We ran rev-vdW-DF2 on the reaction I2* → 2 I* on Si-terminated tetragonal WSi2(112) (remark: the saddle is mainly another motion than the bond's breaking) and found that its breaking I–I bond length in the transition state is 3.06 Å, its TS imaginary mode frequency with a frozen slab (absolute value) is 9 cm-1, its net atomic Bader charges summed over the adsorbate in the transition state is -0.50 e and its ZPE correction to the forward barrier is 0.00 eV.